First-principles data

1. the aqueous conversion of [YF4(H2O)3]⁻ (distorted capped trigonal prismatic, singlet) to [YF4(H2O)2]⁻ (octahedral, singlet), balanced by liquid water: LC-ωPBE-D3(BJ)/SMD//B3LYP-D4 with no outer waters (remark: not checked against measurements) standard Gibbs free energy change at 25 °C -22.9 kJ mol⁻¹
2. aqueous conversion of [Ga(CH3N5)(OH)2(H2O)3]⁺ (octahedral, singlet, ligand bound by 1 ring N, protonated at ring N) to [Ga(CH2N5)(OH)(H2O)4]⁺ (octahedral, singlet, ligand bound by 1 ring N), balanced by liquid water; ligand, in any protonation state: 5-aminotetrazolate: LC-ωPBE-D3(BJ)/SMD//B3LYP-D4 with no outer waters (remark: not checked against measurements) standard Gibbs free energy change at 25 °C 6.2 kJ mol⁻¹
3. aqueous conversion of [Ta(C3H7NO2)(OH)5] (octahedral, singlet, ligand bound by 1 carboxyl O, protonated at amine N) to [TaO(C3H7NO2)(OH)3(H2O)] (octahedral, singlet, ligand bound by 1 carboxyl O, protonated at amine N), balanced by liquid water; ligand, in any protonation state: β-alaninate: ωB97M-V/SMD//B3LYP-D4 with no outer waters (remark: not checked against measurements) standard Gibbs free energy change at 25 °C 5.1 kJ mol⁻¹
4. aqueous conversion of [SbF3(OH)]⁻ (seesaw, singlet) to [SbF3(OH)(H2O)]⁻ (square pyramidal, singlet), balanced by liquid water: ωB97M-V/SMD//B3LYP-D4 with 12 explicit outer waters and a learned potential's vibrations (remark: not checked against measurements; unsure by about 10 kJ/mol) standard Gibbs free energy change at 25 °C 6.0 kJ mol⁻¹
5. aqueous conversion of [In(C2H7NO)(OH)(H2O)3]²⁺ (distorted octahedral, singlet, ligand bound by 1 alcohol OH and 1 amine N, protonated at coordinated alcohol O) to [In(C2H7NO)(OH)(H2O)4]²⁺ (octahedral, singlet, ligand bound by 1 amine N, protonated at alcohol O), balanced by liquid water; ligand, in any protonation state: ethanolamine: LC-ωPBE-D3(BJ)/SMD//B3LYP-D4 with no outer waters (remark: not checked against measurements) standard Gibbs free energy change at 25 °C 19.6 kJ mol⁻¹
6. aqueous conversion of [Sn(C2H8NO)(OH)(H2O)3]²⁺ (roughly square pyramidal, singlet, ligand bound by 1 alcohol OH, protonated at amine N and coordinated alcohol O) to [Sn(C2H8NO)(OH)(H2O)2]²⁺ (seesaw, singlet, ligand bound by 1 alcohol OH, protonated at amine N and coordinated alcohol O), balanced by liquid water; ligand, in any protonation state: ethanolamine: LC-ωPBE-D3(BJ)/SMD//B3LYP-D4 with no outer waters (remark: not checked against measurements) standard Gibbs free energy change at 25 °C -2.4 kJ mol⁻¹
7. aqueous conversion of [AlF4(H2O)2]⁻ (octahedral, singlet) to [AlF4]⁻ (tetrahedral, singlet), balanced by liquid water: PBE0-D3(BJ)/SMD//B3LYP-D4 with no outer waters (remark: not checked against measurements) standard Gibbs free energy change at 25 °C -43.6 kJ mol⁻¹
8. aqueous conversion of [Al(HSO3)(OH)(H2O)4]⁺ (octahedral, singlet, ligand bound by 1 O, protonated at O) to [Al(SO3)(H2O)4]⁺ (octahedral, singlet, ligand bound by 2 O), balanced by liquid water; ligand, in any protonation state: sulfite: r2SCAN-D4/SMD//B3LYP-D4 with no outer waters (remark: not checked against measurements) standard Gibbs free energy change at 25 °C 10.6 kJ mol⁻¹